reaction Ru(C2H5)Cp(CO)2* + H* → RuCp(CO)2* + C2H6* on Ru(10-15) precovered with 11.8 H per nm², slab cell with a surface area of 1.69 nm² by optB88-vdW//rev-vdW-DF2 (remark: the same calculation in rev-vdW-DF2 missed its lab check on clean surfaces' barriers; it binds differently on the clean surface; the clean surface's cell may differ in width) -> transition-state destabilization relative to the clean surface, both energies referenced to the gas (positive = less stable) 0.85 eV